{"formula": "Rh8Zn5B4", "sg": "Cmmm", "case": "r2SCAN structure, axes c < a < b", "xc": "HSE06 + Boltzmann transport with a constant mean free path", "remark": "the same calculation in r2SCAN missed its lab check; so anisotropic that a polycrystal's value can lie far from the mean", "effective carrier density derived from the magnitude of the averaged Hall coefficient at 295 K [×10²² cm⁻³]": 4.06, "μH/λ at 295 K (mean free path λ in nm) [cm²/Vs]": 0.845}
{"formula": "LiPd2Sn", "sg": "Fm-3m, no. 225", "case": "DFT-r2SCAN optimised crystal structure", "xc": "r2SCAN with spin–orbit coupling + Boltzmann transport with a constant mean free path", "remark": "the same calculation in r2SCAN missed its lab check; the lattice has imaginary phonons at 295 K in one or more functionals", "effective carrier density derived from the magnitude of the averaged Hall coefficient at 295 K [×10²² cm⁻³]": 114, "μH/λ at 295 K (mean free path λ in nm) [cm²/Vs]": 0.0662}